Computed values

Compound & Case & Method & Remark & +1/0 trap level above the Si0.5Ge0.5 valence band edge [eV] & (+1/0) charge transition level below the CBM of Si0.5Ge0.5 [eV] & (+1/0) charge transition level above the a-SiO2 VBM [eV] & Conduction band minimum of amorphous SiO2 minus the (+1/0) charge transition level [eV] & 0/-1 trap level above the Si0.5Ge0.5 valence band edge [eV] & (0/-1) charge transition level below the CBM of Si0.5Ge0.5 [eV] \\
\hline
interstitial H near the SiO2/Si0.5Ge0.5(001) interface, with the Si0.5Ge0.5 strained to Si & 0.9 Å from interface 2 in a-SiO2, bonded to 1 O for q = +1 and to 1 Si for q = -1 & HSE & one site in one model; its rebonding leaves an atom further out short of a bond; this method missed its lab check & 0.30 & 0.44 & 4.91 & 2.56 & 0.40 & 0.34 \\